a-SiO2 terminated by OH at an areal density of 4.1 nm⁻², band of the rock of CH3 bonded to N (mixed with the rock of CH3 bonded to C; the lower in wavenumber of 2 such; 3 modes per cell) at the reacting site before the step O-H* + (O)2Hf(NEtMe)2* → (O)3Hf(NEtMe)* + HNEtMe (earlier: Hf(NEtMe)4 binds at O-H and loses NEtMe as HNEtMe, then the grafted group loses NEtMe as HNEtMe to another O-H), 1.5 nm² cell; PBEsol (remark: not checked against measurements; one small patch, and a learned potential made the glass; rough, from few k-points); infrared intensity (per cell, summed over both in-plane directions) 18 km/mol
pristine Ru(0001) slab, band of the symmetric N-H stretch of NH2 bonded to N and Ru (one mode per cell) at the reacting site after the step N2H4 → NHNH2* + H* (N2H4 dissociates at a bond to H), 1.0 nm² cell; r²SCAN+rVV10 (remark: not checked against measurements; the product may have lower forms); infrared intensity (per cell, field normal to the surface) 0.6 km/mol
clean Ge(001)-(2×1) surface, band of the bend of GeH bonded to three Ge (2 modes per cell) at the reacting site after the step AsH3(g) → AsH2* + H* (at the two atoms of one dimer (bare Ge and bare Ge)), 2.6 nm² cell; PBEsol (remark: not checked against measurements; the product may have lower forms); infrared intensity (per cell, field normal to the surface) 0.6 km/mol
hydroxylated (-111) surface of monoclinic HfO2 with 2.3 terminal OH/nm² and 2.3 bridging OH/nm², band of the Si-O stretch of O bonded to three Hf and Si (mixed with the Hf-O stretch of O bonded to Hf and Si; one mode per cell) at the reacting site after the step O-H* + Si(nPr)Cl3 → O-Si(nPr)Cl2* + HCl, 1.3 nm² cell; r²SCAN+rVV10 (remark: not checked against measurements; the product may have lower forms); infrared intensity (per cell, field normal to the surface) 76 km/mol
pristine Cu(111) slab, band of the C-C stretch of CH bonded to two C and Ru (the higher in wavenumber of 2 such; 2 modes per cell) at the reacting site after the step RuCp2 → Ru(C5H5)* + C5H5*, 0.9 nm² cell; r²SCAN+rVV10 (remark: not checked against measurements; the product may have lower forms); infrared intensity (per cell, field normal to the surface) 0.0 km/mol
otherwise H-covered Si(110), band of the Si-H stretch of SiH bonded to three Si (2 modes per cell) at the reacting site after the step SnH4(g) → SnH3* + H* (at two bonded surface atoms (bare Si and bare Si)), 1.3 nm² cell; rev-vdW-DF2 (remark: not checked against measurements; the product may have lower forms); infrared intensity (per cell, field normal to the surface) 14 km/mol
pristine Mo(110) slab, band of the C-H stretch of CH3 bonded to C (the lower in wavenumber of 2 such; 2 modes per cell) at the reacting site after the step SiH3(NiPr2) → SiH3* + NiPr2*, 1.1 nm² cell; PBEsol (remark: not checked against measurements; the product may have lower forms); infrared intensity (per cell, field normal to the surface) 6.6 km/mol
β-Si3N4(0001) with 6.0 NH2/nm² and 6.0 NH/nm², band of the scissor of NH2 bonded to Si (2 modes per cell) at the reacting site after the step N-H* + Mo(NtBu)2(NMe2)2 → N-Mo(NtBu)2(NMe2)* + HNMe2, 1.5 nm² cell; r²SCAN+rVV10 (remark: not checked against measurements; the product may have lower forms); infrared intensity (per cell, field normal to the surface) 40 km/mol
a-InGaZnO4 terminated by OH at an areal density of 6.9 nm⁻², band of the umbrella of SiH3 bonded to O (mixed with the antisymmetric deformation of SiH3 bonded to O; one mode per cell) at the reacting site before the step O-SiH3* + H2O → O-SiH2(OH)* + H2 (earlier: SiH3(NiPr2) binds at O-H and loses NiPr2 as HNiPr2), 1.2 nm² cell; r²SCAN+rVV10 (remark: not checked against measurements; one small patch, and a learned potential made the glass); infrared intensity (per cell, field normal to the surface) 25 km/mol
(0001)-oriented α-Al2O3 with a hydroxylated surface (15.3 bridging OH sites/nm²), band of the Si-O stretch of O bonded to two Al and Si (one mode per cell) at the reacting site after the step O-H* + Si(nPr)Cl3 → O-Si(nPr)Cl2* + HCl, 1.4 nm² cell; PBEsol (remark: not checked against measurements; the product may have lower forms; rough, from few k-points); infrared intensity (per cell, summed over both in-plane directions) 37 km/mol